Calculated properties

Zn12Pd5Ca2 (space group No. 166)
functional: r²SCAN
imaginary dielectric function ε2 (interband only) at 0.5 eV: 123
imaginary dielectric function ε2 (interband only) at 0.75 eV: 76
imaginary dielectric function ε2 (interband only) at 1 eV: 49
imaginary dielectric function ε2 (interband only) at 1.25 eV: 32
imaginary dielectric function ε2 (interband only) at 1.5 eV: 23
imaginary dielectric function ε2 (interband only) at 2 eV: 13

AlGaAu2Ba (space group No. 129)
functional: r²SCAN
imaginary dielectric function ε2 (interband only) at 0.5 eV: 75
imaginary dielectric function ε2 (interband only) at 0.75 eV: 52
imaginary dielectric function ε2 (interband only) at 1 eV: 40
imaginary dielectric function ε2 (interband only) at 1.25 eV: 33
imaginary dielectric function ε2 (interband only) at 1.5 eV: 31
imaginary dielectric function ε2 (interband only) at 2 eV: 16

In5Ni2Y4 (space group No. 10)
functional: r²SCAN
imaginary dielectric function ε2 (interband only) at 3 eV: 13
imaginary dielectric function ε2 (interband only) at 5 eV: 6.4

GaAu6Ag5 (space group No. 71)
functional: r²SCAN
imaginary dielectric function ε2 (interband only) at 3 eV: 6.6
imaginary dielectric function ε2 (interband only) at 5 eV: 4.4

ZnMg11Ba (space group No. 12)
functional: r²SCAN
imaginary dielectric function ε2 (interband only) at 0.5 eV: 133
imaginary dielectric function ε2 (interband only) at 0.75 eV: 81
imaginary dielectric function ε2 (interband only) at 1 eV: 54
imaginary dielectric function ε2 (interband only) at 1.25 eV: 50
imaginary dielectric function ε2 (interband only) at 1.5 eV: 37
imaginary dielectric function ε2 (interband only) at 2 eV: 16

Sc3Zr (space group Imm2)
functional: r²SCAN
imaginary dielectric function ε2 (interband only) at 3 eV: 12
imaginary dielectric function ε2 (interband only) at 5 eV: 4.4

Ga5Ir6Zr (space group No. 65)
functional: r²SCAN
imaginary dielectric function ε2 (interband only) at 3 eV: 16
imaginary dielectric function ε2 (interband only) at 5 eV: 10

CoAl3 (space group C2/m)
functional: r²SCAN
imaginary dielectric function ε2 (interband only) at 0.5 eV: 33
imaginary dielectric function ε2 (interband only) at 0.75 eV: 25
imaginary dielectric function ε2 (interband only) at 1 eV: 20
imaginary dielectric function ε2 (interband only) at 1.25 eV: 16
imaginary dielectric function ε2 (interband only) at 1.5 eV: 14
imaginary dielectric function ε2 (interband only) at 2 eV: 20

Sn4AuNi2 (space group No. 166)
functional: r²SCAN
imaginary dielectric function ε2 (interband only) at 0.5 eV: 64
imaginary dielectric function ε2 (interband only) at 0.75 eV: 33
imaginary dielectric function ε2 (interband only) at 1 eV: 26
imaginary dielectric function ε2 (interband only) at 1.25 eV: 28
imaginary dielectric function ε2 (interband only) at 1.5 eV: 27
imaginary dielectric function ε2 (interband only) at 2 eV: 24

GaYb (space group No. 221)
functional: r²SCAN
imaginary dielectric function ε2 (interband only) at 3 eV: 18
imaginary dielectric function ε2 (interband only) at 5 eV: 4.1

BiSnP2 (space group No. 166)
functional: r²SCAN
imaginary dielectric function ε2 (interband only) at 0.5 eV: 1.2
imaginary dielectric function ε2 (interband only) at 0.75 eV: 35
imaginary dielectric function ε2 (interband only) at 1 eV: 84
imaginary dielectric function ε2 (interband only) at 1.25 eV: 44
imaginary dielectric function ε2 (interband only) at 1.5 eV: 68
imaginary dielectric function ε2 (interband only) at 2 eV: 48

Zn4Pt3PdSr2 (space group No. 115)
functional: r²SCAN
imaginary dielectric function ε2 (interband only) at 0.5 eV: 51
imaginary dielectric function ε2 (interband only) at 0.75 eV: 46
imaginary dielectric function ε2 (interband only) at 1 eV: 35
imaginary dielectric function ε2 (interband only) at 1.25 eV: 30
imaginary dielectric function ε2 (interband only) at 1.5 eV: 28
imaginary dielectric function ε2 (interband only) at 2 eV: 18

NbZrGe (space group No. 129)
functional: r²SCAN
imaginary dielectric function ε2 (interband only) at 0.5 eV: 44
imaginary dielectric function ε2 (interband only) at 0.75 eV: 37
imaginary dielectric function ε2 (interband only) at 1 eV: 33
imaginary dielectric function ε2 (interband only) at 1.25 eV: 31
imaginary dielectric function ε2 (interband only) at 1.5 eV: 24
imaginary dielectric function ε2 (interband only) at 2 eV: 18

Au6CuPt (space group No. 123)
functional: r²SCAN
imaginary dielectric function ε2 (interband only) at 0.5 eV: 100
imaginary dielectric function ε2 (interband only) at 0.75 eV: 34
imaginary dielectric function ε2 (interband only) at 1 eV: 15
imaginary dielectric function ε2 (interband only) at 1.25 eV: 13
imaginary dielectric function ε2 (interband only) at 1.5 eV: 13
imaginary dielectric function ε2 (interband only) at 2 eV: 11

Cu4Au3 (space group I4/mmm)
functional: r²SCAN
imaginary dielectric function ε2 (interband only) at 3 eV: 6.4
imaginary dielectric function ε2 (interband only) at 5 eV: 5.0

Ga5Co2Ti (space group No. 139)
functional: r²SCAN
imaginary dielectric function ε2 (interband only) at 0.5 eV: 34
imaginary dielectric function ε2 (interband only) at 0.75 eV: 33
imaginary dielectric function ε2 (interband only) at 1 eV: 32
imaginary dielectric function ε2 (interband only) at 1.25 eV: 24
imaginary dielectric function ε2 (interband only) at 1.5 eV: 26
imaginary dielectric function ε2 (interband only) at 2 eV: 28

Ir4MgY2Ge3 (space group No. 115)
functional: r²SCAN
imaginary dielectric function ε2 (interband only) at 0.5 eV: 52
imaginary dielectric function ε2 (interband only) at 0.75 eV: 35
imaginary dielectric function ε2 (interband only) at 1 eV: 27
imaginary dielectric function ε2 (interband only) at 1.25 eV: 20
imaginary dielectric function ε2 (interband only) at 1.5 eV: 13
imaginary dielectric function ε2 (interband only) at 2 eV: 17

W2VNb (space group No. 71)
functional: r²SCAN
imaginary dielectric function ε2 (interband only) at 3 eV: 20
imaginary dielectric function ε2 (interband only) at 5 eV: 21

Al3CuSc2 (space group No. 25)
functional: r²SCAN
imaginary dielectric function ε2 (interband only) at 0.5 eV: 42
imaginary dielectric function ε2 (interband only) at 0.75 eV: 37
imaginary dielectric function ε2 (interband only) at 1 eV: 28
imaginary dielectric function ε2 (interband only) at 1.25 eV: 26
imaginary dielectric function ε2 (interband only) at 1.5 eV: 25
imaginary dielectric function ε2 (interband only) at 2 eV: 14

MoTaC (space group No. 156)
functional: r²SCAN
imaginary dielectric function ε2 (interband only) at 0.5 eV: 6.8
imaginary dielectric function ε2 (interband only) at 0.75 eV: 15
imaginary dielectric function ε2 (interband only) at 1 eV: 24
imaginary dielectric function ε2 (interband only) at 1.25 eV: 29
imaginary dielectric function ε2 (interband only) at 1.5 eV: 39
imaginary dielectric function ε2 (interband only) at 2 eV: 22

In2Rh2Ba (space group No. 139)
functional: r²SCAN
imaginary dielectric function ε2 (interband only) at 0.5 eV: 58
imaginary dielectric function ε2 (interband only) at 0.75 eV: 58
imaginary dielectric function ε2 (interband only) at 1 eV: 47
imaginary dielectric function ε2 (interband only) at 1.25 eV: 31
imaginary dielectric function ε2 (interband only) at 1.5 eV: 27
imaginary dielectric function ε2 (interband only) at 2 eV: 13

InNi2Sc (space group No. 194)
functional: r²SCAN
imaginary dielectric function ε2 (interband only) at 3 eV: 14
imaginary dielectric function ε2 (interband only) at 5 eV: 9.1

Zn3Pt2Zr2 (space group No. 12)
functional: r²SCAN
imaginary dielectric function ε2 (interband only) at 0.5 eV: 42
imaginary dielectric function ε2 (interband only) at 0.75 eV: 30
imaginary dielectric function ε2 (interband only) at 1 eV: 27
imaginary dielectric function ε2 (interband only) at 1.25 eV: 26
imaginary dielectric function ε2 (interband only) at 1.5 eV: 27
imaginary dielectric function ε2 (interband only) at 2 eV: 18

Mg3HfZr3 (space group P63/m)
functional: r²SCAN
imaginary dielectric function ε2 (interband only) at 3 eV: 16
imaginary dielectric function ε2 (interband only) at 5 eV: 4.9